Simulation summary

- (110) alpha-O₄SiTh surface, slab thickness = 12.6 Å: r²SCAN+SOC (remark: doubtful: it includes the strain energy of another functional's geometry) surface energy 1.25 J m⁻²
- ScVSi2 (space group Pmn21), (100) surface, 3.6 Å film: GGA-PBEsol (remark: doubtful: it includes the strain energy of another functional's geometry) surface energy 1.94 J m⁻²
- Bi2O3 (space group R-3c), (0001) surface, 9.2 Å film: GGA-PBE (remark: doubtful: it includes the strain energy of another functional's geometry) surface energy 0.17 J m⁻²
- (101) Hf₂N₂O surface (space group I4/mmm), slab thickness = 11.2 Å: TPSS (remark: doubtful: it includes the strain energy of another functional's geometry) surface energy 1.07 J m⁻²
- (112̄0) PbS₂Ta surface (space group P6₃/mmc), slab thickness = 8.4 Å: r²SCAN+SOC (remark: doubtful: it includes the strain energy of another functional's geometry) surface energy 1.11 J m⁻²
- MgZn2O3 (space group Imm2), (010) surface, 4.9 Å film: GGA-PBE surface energy 0.93 J m⁻²
- (110) zinc-blende FeN surface (space group F4̄3m), slab thickness = 10.3 Å: LDA (remark: doubtful) surface energy 2.02 J m⁻²
- Ag (space group Fm-3m), (111) surface, 12.0 Å film: LDA (remark: doubtful: it includes the strain energy of another functional's geometry) surface energy 1.14 J m⁻²; vs measured: Ag (Fm-3m): mean surface energy 1.14 J/m² (crystal-vapor)
- NbVO4 (space group I41md), (110) surface, 7.0 Å film: r²SCAN (remark: doubtful: it includes the strain energy of another functional's geometry) surface energy 1.26 J m⁻²
- TiB (space group Pnma), (001) surface, 6.7 Å film: GGA-PBE (remark: doubtful: it includes the strain energy of another functional's geometry) surface energy 3.13 J m⁻²
- (311) Cu surface, slab thickness = 14.0 Å: r²SCAN (remark: doubtful: it includes the strain energy of another functional's geometry) surface energy 1.85 J m⁻²; vs measured: Cu (Fm-3m): mean surface energy 1.75 J/m² (in ultra high vacuum or helium)
- (112̄0) CMoTi surface (space group P3m1), slab thickness = 4.5 Å: PET-OMat-S (machine-learned potential) surface energy 2.95 J m⁻²